ScReC2 (space group R3m, no. 160)
functional: DFT-r2SCAN
formation energy: -0.39 eV per atom